r2SCAN+U run on PrFeGe2O7 (P21/c) finished: mh* along b = 12 mₑ, hole eff. mass (6° from c) = 20 mₑ, hole effective mass at 6 degrees from the direction perpendicular to the bc plane = 35 mₑ
r2SCAN+U run on Sc₇V₉O₂₄ (P1) finished: hole effective mass at 15° from [111] = 11 mₑ, hole eff. mass (10° from c) = 30 mₑ
r2SCAN+rVV10 run on Na₃PmTb₂Se₆ (C2/m) finished: mh* along b = 0.70 mₑ, hole mass along the a-axis = 0.71 mₑ, effective hole mass along the ab-plane normal = 1.7 mₑ
r²SCAN run on Bi2Ga4O9 (Pbam) finished: hole mass along the a-axis = 2.6 mₑ, mh* along b = 4.3 mₑ, c-axis hole effective mass = 13 mₑ
r2SCAN+rVV10 run on K2U2SnTe6 (C2/m) finished: hole mass along the a-axis = 3.9 mₑ
r2SCAN+rVV10 run on K₂Li₂NpSe₄ (C2/m) finished: mh* along b = 1.0 mₑ, hole effective mass at 17° from [101̄] = 2.5 mₑ, hole effective mass at 21° from [101] = 5.5 mₑ
r2SCAN+rVV10 run on C₁₀H₁₀N₂ (Fdd2) finished: c-axis hole effective mass = 0.62 mₑ
r2SCAN+rVV10 run on KAuNpS₃ (Cmcm) finished: hole mass along the a-axis = 2.4 mₑ, c-axis hole effective mass = 2.4 mₑ
r2SCAN+rVV10 run on NbS4 (C2/c) finished: hole effective mass at 15 degrees from the direction perpendicular to the bc plane = 0.36 mₑ, hole eff. mass (15° from c) = 3.0 mₑ, mh* along b = 9.0 mₑ
r2SCAN+U+rVV10 run on Mn2GeI6 (P-31m) finished: ab-plane hole mass = 2.1 mₑ, c-axis hole effective mass = 1.1 mₑ
r2SCAN+rVV10 run on C11H15N3O2 (C2/c) finished: hole effective mass at 7 degrees from the direction perpendicular to the bc plane = 1.9 mₑ, mh* along b = 3.0 mₑ, hole eff. mass (7° from c) = 3.6 mₑ
r2SCAN+rVV10 run on Ti3O5(OH)2 (C2/m) finished: mh* along b = 9.9 mₑ, hole effective mass at 4° from [101̄] = 11 mₑ, hole effective mass at 25° from the c* axis = 12 mₑ
r2SCAN+rVV10 run on CsTe4 (P21/c) finished: mh* along b = 0.16 mₑ, hole effective mass at 2° from [101] = 0.34 mₑ, mh* (24° from a) = 2.6 mₑ
r²SCAN run on Y₃SbO₇ (P1̄) finished: hole effective mass at 2° from the normal to the ac plane = 1.9 mₑ, mh* (3° from a) = 5.6 mₑ, hole eff. mass (2° from c) = 18 mₑ
r²SCAN run on Ca2ZrO4 (Pbam) finished: mh* along b = 2.2 mₑ, c-axis hole effective mass = 3.2 mₑ, hole mass along the a-axis = 4.9 mₑ
r2SCAN+rVV10 run on C14H8N2O6U (P-1) finished: hole effective mass at 6° from [110] = 6.2 mₑ, mh* along [11̄0] = 16 mₑ
r2SCAN+rVV10 run on ordered Sn₀.₂₅Ge₀.₇₅Br₂ (R3̄m) finished: ab-plane hole mass = 2.0 mₑ, c-axis hole effective mass = 3.7 mₑ
r²SCAN run on AgAlO₂ (R3m) finished: ab-plane hole mass = 2.6 mₑ, c-axis hole effective mass = 0.88 mₑ
r2SCAN+U run on CaFe₂(HPO₄)(PO₄)₂ (P2₁/c) finished: hole effective mass at 6° from [101̄] = 3.2 mₑ, hole effective mass at 20° from [101] = 12 mₑ
r2SCAN+U run on MgV₅O₁₀ (P1) finished: hole effective mass at 27 degrees from the direction perpendicular to the bc plane = 2.4 mₑ, hole effective mass at 25° from the c* axis = 4.5 mₑ, mh* (32° from a) = 24 mₑ
r²SCAN run on Sr₂UN₃ (Fddd) finished: hole mass along the a-axis = 26 mₑ
r2SCAN+rVV10 run on CsTl2MgCl5 (Immm) finished: c-axis hole effective mass = 0.39 mₑ, hole mass along the a-axis = 1.6 mₑ, mh* along b = 3.6 mₑ
r2SCAN+U run on Li₃FeV(PO₄)₂(OH)₂ (P1) finished: hole eff. mass (6° from c) = 13 mₑ
r²SCAN run on Rb₂NaAl₆F₂₁ (C2) finished: hole effective mass at 17° from the c* axis = 18 mₑ, mh* along b = 18 mₑ